First-principles data

We ran rev-vdW-DF2 on PtCl2(CO)2 adsorbate on the Si-terminated (011) surface of PtSi (axis setting b < a < c) precovered with 2.5 H atoms per nm² (cell cross-section 1.58 nm^2) (remark: a pose with a barely broken bond is lower; an adsorbed state may be short-lived; it may split as it lands) and found that its longest Pt-Cl bond length within the adsorbate is 2.63 Å.